Calculations on an O atom (of a hydroxyl; neighbours Zn at 1.97 Å (which has 4 O), Zn at 2.06 Å (4 O), Zn at 2.46 Å (5 O); H at 1.024 Å; 1.02 Å from the defect) at interstitial H (charge +1; as a hydroxyl; nearest metals Zn at 2.2 Å, Zn at 2.3 Å, In at 2.4 Å, Zn at 2.8 Å and In at 2.9 Å) in In-Zn-O in the amorphous phase (In:Zn at. ratio 1:1) (spectrum broadened by 1 eV, photon energies calibrated using the experimental ZnO peak) with r2SCAN with a full core hole (remark: such values missed their lab check; a learned potential made the glass) yield an O K-edge absorption threshold (taken at a cross-section of 0.25 Mb) of 533.05 eV, a centre of gravity of the oxygen K-edge X-ray absorption spectrum over 528–548 eV of 539.42 eV, an energy of the 1st of 4 peaks in the oxygen K-edge X-ray absorption spectrum of 535.1 eV, an O K-edge photoabsorption peak location (no. 2 of 4) of 536.9 eV, an oxygen K-edge NEXAFS peak position (3rd peak out of 4) of 540.1 eV and an energy of the 4th of 4 peaks in the oxygen K-edge X-ray absorption spectrum of 545.4 eV.
With r2SCAN with half a core hole, we obtain for an O atom (neighbours Zn at 1.89 Å (which has 4 O), Zn at 1.94 Å (4 O), Ga at 2.01 Å (5 O), In at 2.34 Å (6 O)) in amorphous-phase InGaZnO$_4$ (quenched sample no. 2, free of defects, convolved with a 1 eV broadening function, energies calibrated on the observed peak of ZnO) (remark: such values missed their lab check; a learned potential made the glass) an O K-edge absorption threshold (taken at a cross-section of 0.25 Mb) of 532.42 eV, a centre of gravity of the oxygen K-edge X-ray absorption spectrum over 528–548 eV of 539.10 eV, an energy of the 1st of 3 peaks in the oxygen K-edge X-ray absorption spectrum of 534.9 eV, an O K-edge photoabsorption peak location (no. 2 of 3) of 538.7 eV and an oxygen K-edge NEXAFS peak position (3rd peak out of 3) of 543.9 eV.
Calculations on an O atom (of a hydroxyl; neighbours Zn at 2.16 Å (which has 4 O), In at 2.25 Å (5 O), Zn at 2.26 Å (5 O); H at 0.974 Å; 0.97 Å from the defect) at interstitial H (charge +1; as a hydroxyl; nearest metals Zn at 2.2 Å, Zn at 2.3 Å, In at 2.7 Å, In at 2.8 Å and Zn at 2.9 Å) in In-Zn-O in the amorphous phase (In:Zn at. ratio 1:3) (spectrum broadened by 1 eV, photon energies calibrated using the experimental ZnO peak) with LAK with a full core hole on r2SCAN geometries (remark: such values missed their lab check; a learned potential made the glass) yield an O K-edge absorption threshold (taken at a cross-section of 0.25 Mb) of 533.28 eV, a centre of gravity of the oxygen K-edge X-ray absorption spectrum over 528–548 eV of 538.81 eV, an energy of the 1st of 2 peaks in the oxygen K-edge X-ray absorption spectrum of 535.8 eV and an O K-edge photoabsorption peak location (no. 2 of 2) of 538.5 eV.
With LAK with a full core hole on r2SCAN geometries, we obtain for an O atom (neighbours Ga at 1.82 Å (which has 4 O), Zn at 1.93 Å (4 O), In at 2.29 Å (6 O)) in amorphous In-Ga-Zn oxide (In:Ga:Zn = 1:1:2) (defect-free, quenched sample 4, 1 eV broadening, energy scale calibrated to ZnO's measured peak) (remark: such values missed their lab check; a learned potential made the glass) an O K-edge absorption threshold (taken at a cross-section of 0.25 Mb) of 531.57 eV, a centre of gravity of the oxygen K-edge X-ray absorption spectrum over 528–548 eV of 538.19 eV, an energy of the 1st of 2 peaks in the oxygen K-edge X-ray absorption spectrum of 534.2 eV and an O K-edge photoabsorption peak location (no. 2 of 2) of 545.5 eV.
With LAK with a full core hole on r2SCAN geometries, we obtain for an O atom (neighbours Ga at 2.00 Å (which has 5 O), In at 2.09 Å (5 O), In at 2.14 Å (6 O), In at 2.18 Å (5 O)) in In-Ga-O in the amorphous phase (In:Ga at. ratio 3:1) (quenched sample no. 1, free of defects, convolved with a 1 eV broadening function, energies calibrated on the observed peak of ZnO) (remark: such values missed their lab check; a learned potential made the glass) an O K-edge absorption threshold (taken at a cross-section of 0.25 Mb) of 531.74 eV, a centre of gravity of the oxygen K-edge X-ray absorption spectrum over 528–548 eV of 538.76 eV, an energy of the 1st of 3 peaks in the oxygen K-edge X-ray absorption spectrum of 533.4 eV, an O K-edge photoabsorption peak location (no. 2 of 3) of 537.8 eV and an oxygen K-edge NEXAFS peak position (3rd peak out of 3) of 541.1 eV.
With r2SCAN with a full core hole, we obtain for an O atom (neighbours In at 2.08 Å (which has 6 O), In at 2.15 Å (4 O), In at 2.15 Å (5 O), In at 2.57 Å (5 O); 3.49 Å from the defect) at an O vacancy (charge 0; the missing O was bonded to 4 In; nearest metals In at 1.9 Å, In at 2.2 Å, In at 2.6 Å, In at 2.7 Å and Zn at 3.2 Å) in In-Ga-Zn oxide (amorphous, 2:1:1 metal atomic ratio) (spectrum broadened by 1 eV, photon energies calibrated using the experimental ZnO peak) (remark: such values missed their lab check; a learned potential made the glass) an O K-edge absorption threshold (taken at a cross-section of 0.25 Mb) of 531.27 eV, a centre of gravity of the oxygen K-edge X-ray absorption spectrum over 528–548 eV of 538.43 eV, an energy of the 1st of 3 peaks in the oxygen K-edge X-ray absorption spectrum of 533.5 eV, an O K-edge photoabsorption peak location (no. 2 of 3) of 539.6 eV and an oxygen K-edge NEXAFS peak position (3rd peak out of 3) of 545.5 eV.
With LAK with a full core hole on r2SCAN geometries, we obtain for an O atom (neighbours In at 2.08 Å (which has 4 O), In at 2.09 Å (5 O), In at 2.21 Å (6 O); 2.28 Å from the defect) at an O vacancy (charge +2; the missing O was bonded to 4 In; nearest metals In at 2.3 Å, In at 2.3 Å, In at 2.6 Å, In at 2.6 Å and In at 3.3 Å) in In-Ga-Zn oxide (amorphous, 4:2:3 metal atomic ratio) (spectrum broadened by 1 eV, photon energies calibrated using the experimental ZnO peak) (remark: such values missed their lab check; a learned potential made the glass) an O K-edge absorption threshold (taken at a cross-section of 0.25 Mb) of 531.09 eV, a centre of gravity of the oxygen K-edge X-ray absorption spectrum over 528–548 eV of 538.14 eV, an energy of the 1st of 3 peaks in the oxygen K-edge X-ray absorption spectrum of 532.5 eV, an O K-edge photoabsorption peak location (no. 2 of 3) of 536.9 eV and an oxygen K-edge NEXAFS peak position (3rd peak out of 3) of 539.0 eV.
Calculations on an O atom (neighbours Ga at 1.85 Å (which has 4 O), Zn at 2.10 Å (4 O), In at 2.11 Å (5 O)) in amorphous In-Ga-Zn oxide (In:Ga:Zn = 1:3:2) (defect-free, quenched sample 2, 1 eV broadening, energy scale calibrated to ZnO's measured peak) with LAK with a full core hole on r2SCAN geometries (remark: such values missed their lab check; a learned potential made the glass) yield an O K-edge absorption threshold (taken at a cross-section of 0.25 Mb) of 531.95 eV, a centre of gravity of the oxygen K-edge X-ray absorption spectrum over 528–548 eV of 538.14 eV, an energy of the 1st of 2 peaks in the oxygen K-edge X-ray absorption spectrum of 533.5 eV and an O K-edge photoabsorption peak location (no. 2 of 2) of 542.8 eV.
With r2SCAN with half a core hole, we obtain for the O atom (of those within 4 Å) whose 1s level changes most at an O vacancy (charge 0) in amorphous In-Ga-Zn oxide (In:Ga:Zn = 5:1:6) (remark: such values missed their lab check; a learned potential made the glass; some sites may ionize in a larger cell; some sites include a lasting rearrangement of the glass) an O K-edge XAS onset energy averaged over 15 sites (at a cross section of 0.25 Mb, broadened by 1 eV, aligned to the experimental ZnO peak) of 531.41 eV, an O K-edge XANES onset energy (minimum across 15 sites, 0.25 Mb cross-section criterion, 1 eV broadening, energy scale aligned with the measured ZnO peak) of 530.58 eV, an O K-edge onset (σ = 0.25 Mb, 1 eV broadening, calibrated to expt. ZnO peak, max. of 15 sites) of 532.40 eV, a 1σ spread in the O K-edge onset energy across 15 sites of 0.58 eV, an E$_{centroid}$ (O K-edge XAS, 528–548 eV, 1 eV broadening, calibrated to expt. ZnO peak, avg. of 15 sites) of 538.50 eV and an O K-edge absorption centroid (528–548 eV, 1 eV broadening, calibrated to the measured ZnO peak, minimum over 15 sites) of 537.80 eV.
Calculations on an O atom (neighbours Zn at 1.96 Å (which has 4 O), Zn at 1.97 Å (4 O), Zn at 1.98 Å (4 O), Zn at 2.01 Å (4 O)) in In-Ga-Zn oxide (amorphous, 3:1:2 metal atomic ratio) (lower-energy rearrangement of defect-free quenched sample 3, with a broadening of 1 eV, photon energies calibrated to the peak measured for ZnO) with r2SCAN with a full core hole (remark: such values missed their lab check; a learned potential made the glass) yield an O K-edge absorption threshold (taken at a cross-section of 0.25 Mb) of 532.42 eV, a centre of gravity of the oxygen K-edge X-ray absorption spectrum over 528–548 eV of 538.39 eV, an energy of the 1st of 2 peaks in the oxygen K-edge X-ray absorption spectrum of 536.4 eV and an O K-edge photoabsorption peak location (no. 2 of 2) of 541.3 eV.
Calculations on a hydroxyl's O at interstitial H (charge +1) in amorphous In-Ga-Zn oxide (In:Ga:Zn = 2:1:2) with r2SCAN with half a core hole (remark: such values missed their lab check; a learned potential made the glass; some sites aren't minima in HSE06; some sites include a lasting rearrangement of the glass) yield an O K-edge XAS onset energy averaged over 14 sites (at a cross section of 0.25 Mb, broadened by 1 eV, aligned to the experimental ZnO peak) of 533.48 eV, an O K-edge XANES onset energy (minimum across 14 sites, 0.25 Mb cross-section criterion, 1 eV broadening, energy scale aligned with the measured ZnO peak) of 532.52 eV, an O K-edge onset (σ = 0.25 Mb, 1 eV broadening, calibrated to expt. ZnO peak, max. of 14 sites) of 534.80 eV, a 1σ spread in the O K-edge onset energy across 14 sites of 0.68 eV, an onset energy of oxygen K-shell absorption (0.25 Mb crossing, 1 eV spectral broadening, calibrated with the measured ZnO peak, average of the 3 atoms with bonds to 2 In and 1 Zn) of 532.84 eV and an onset energy of oxygen K-shell absorption (0.25 Mb crossing, 1 eV spectral broadening, calibrated with the measured ZnO peak, average of the 3 atoms with bonds to 1 In and 1 Zn) of 533.39 eV.
Calculations on an O atom (neighbours Ga at 1.80 Å (which has 4 O), Zn at 1.96 Å (5 O), In at 2.14 Å (5 O)) in In-Ga-Zn oxide (amorphous, 1:3:6 metal atomic ratio) (quenched sample no. 2, free of defects, convolved with a 1 eV broadening function, energies calibrated on the observed peak of ZnO) with r2SCAN with half a core hole (remark: such values missed their lab check; a learned potential made the glass) yield an O K-edge absorption threshold (taken at a cross-section of 0.25 Mb) of 531.87 eV, a centre of gravity of the oxygen K-edge X-ray absorption spectrum over 528–548 eV of 538.71 eV, an energy of the 1st of 2 peaks in the oxygen K-edge X-ray absorption spectrum of 535.3 eV and an O K-edge photoabsorption peak location (no. 2 of 2) of 538.4 eV.
With r2SCAN with half a core hole, we obtain for an O atom (neighbours Ga at 1.88 Å (which has 4 O), In at 2.08 Å (4 O), In at 2.15 Å (6 O), In at 2.40 Å (6 O)) in amorphous In-Ga-Zn oxide (In:Ga:Zn = 2:2:1) (defect-free, quenched sample 3, 1 eV broadening, energy scale calibrated to ZnO's measured peak) (remark: such values missed their lab check; a learned potential made the glass) an O K-edge absorption threshold (taken at a cross-section of 0.25 Mb) of 531.89 eV, a centre of gravity of the oxygen K-edge X-ray absorption spectrum over 528–548 eV of 538.92 eV, an energy of the 1st of 2 peaks in the oxygen K-edge X-ray absorption spectrum of 533.1 eV and an O K-edge photoabsorption peak location (no. 2 of 2) of 538.4 eV.
With LAK with a full core hole on r2SCAN geometries, we obtain for an O atom (neighbours Zn at 1.98 Å (which has 5 O), Ga at 2.01 Å (5 O), In at 2.18 Å (5 O), In at 2.25 Å (5 O); 2.79 Å from the defect) at an O vacancy (charge +2; the missing O was bonded to 3 In; nearest metals In at 2.3 Å, In at 2.5 Å, In at 2.7 Å, Ga at 3.3 Å and Ga at 3.9 Å) in amorphous In-Ga-Zn oxide (In:Ga:Zn = 1:2:1) (1 eV broadening, energy scale calibrated to ZnO's measured peak) (remark: such values missed their lab check; a learned potential made the glass) an O K-edge absorption threshold (taken at a cross-section of 0.25 Mb) of 531.65 eV, a centre of gravity of the oxygen K-edge X-ray absorption spectrum over 528–548 eV of 538.51 eV, an energy of the 1st of 5 peaks in the oxygen K-edge X-ray absorption spectrum of 532.9 eV, an O K-edge photoabsorption peak location (no. 2 of 5) of 535.5 eV, an oxygen K-edge NEXAFS peak position (3rd peak out of 5) of 538.1 eV and an energy of the 4th of 5 peaks in the oxygen K-edge X-ray absorption spectrum of 540.2 eV.
With r2SCAN with half a core hole, we obtain for an O atom (neighbours In at 2.06 Å (which has 4 O), In at 2.21 Å (4 O), In at 2.24 Å (5 O); 2.84 Å from the defect) at an O vacancy (charge 0; the missing O was bonded to 3 In; nearest metals In at 1.7 Å, In at 2.0 Å, In at 2.6 Å, In at 3.8 Å and In at 3.8 Å) in amorphous-phase In$_2$O$_3$ (spectrum broadened by 1 eV, photon energies calibrated using the experimental ZnO peak) (remark: such values missed their lab check; a learned potential made the glass; it may ionize in a larger cell) an O K-edge absorption threshold (taken at a cross-section of 0.25 Mb) of 530.04 eV, a centre of gravity of the oxygen K-edge X-ray absorption spectrum over 528–548 eV of 537.96 eV, an energy of the 1st of 5 peaks in the oxygen K-edge X-ray absorption spectrum of 531.2 eV, an O K-edge photoabsorption peak location (no. 2 of 5) of 535.1 eV, an oxygen K-edge NEXAFS peak position (3rd peak out of 5) of 536.7 eV and an energy of the 4th of 5 peaks in the oxygen K-edge X-ray absorption spectrum of 542.0 eV.
Calculations on an O atom (neighbours Ga at 1.84 Å (which has 4 O), Ga at 1.91 Å (3 O), In at 2.16 Å (6 O); 3.09 Å from the defect) at an O vacancy (charge 0; the missing O was bonded to 2 In, 1 Ga and 1 Zn; nearest metals Ga at 1.7 Å, Zn at 1.7 Å, In at 2.5 Å, In at 3.0 Å and Ga at 3.5 Å) in In-Ga-Zn oxide (amorphous, 5:1:3 metal atomic ratio) (spectrum broadened by 1 eV, photon energies calibrated using the experimental ZnO peak) with r2SCAN with a full core hole (remark: such values missed their lab check; a learned potential made the glass) yield an O K-edge absorption threshold (taken at a cross-section of 0.25 Mb) of 532.10 eV, a centre of gravity of the oxygen K-edge X-ray absorption spectrum over 528–548 eV of 538.54 eV, an energy of the 1st of 4 peaks in the oxygen K-edge X-ray absorption spectrum of 535.4 eV, an O K-edge photoabsorption peak location (no. 2 of 4) of 536.9 eV, an oxygen K-edge NEXAFS peak position (3rd peak out of 4) of 538.7 eV and an energy of the 4th of 4 peaks in the oxygen K-edge X-ray absorption spectrum of 545.7 eV.
Calculations on an O atom (neighbours Zn at 1.84 Å (which has 4 O), Zn at 1.97 Å (4 O), In at 2.05 Å (5 O)) in In-Ga-Zn oxide (amorphous, 1:1:4 metal atomic ratio) (quenched sample no. 3, free of defects, convolved with a 1 eV broadening function, energies calibrated on the observed peak of ZnO) with r2SCAN with half a core hole (remark: such values missed their lab check; a learned potential made the glass) yield an O K-edge absorption threshold (taken at a cross-section of 0.25 Mb) of 531.08 eV, a centre of gravity of the oxygen K-edge X-ray absorption spectrum over 528–548 eV of 538.77 eV, an energy of the 1st of 3 peaks in the oxygen K-edge X-ray absorption spectrum of 536.3 eV, an O K-edge photoabsorption peak location (no. 2 of 3) of 539.2 eV and an oxygen K-edge NEXAFS peak position (3rd peak out of 3) of 544.6 eV.
Calculations on an O atom (neighbours Ga at 1.86 Å (which has 4 O), In at 2.15 Å (6 O), In at 2.20 Å (6 O), In at 2.32 Å (7 O)) in In-Ga-Zn oxide (amorphous, 10:1:1 metal atomic ratio) (quenched sample no. 1, free of defects, convolved with a 1 eV broadening function, energies calibrated on the observed peak of ZnO) with LAK with a full core hole on r2SCAN geometries (remark: such values missed their lab check; a learned potential made the glass) yield an O K-edge absorption threshold (taken at a cross-section of 0.25 Mb) of 532.21 eV, a centre of gravity of the oxygen K-edge X-ray absorption spectrum over 528–548 eV of 538.61 eV, an energy of the 1st of 2 peaks in the oxygen K-edge X-ray absorption spectrum of 533.7 eV and an O K-edge photoabsorption peak location (no. 2 of 2) of 538.4 eV.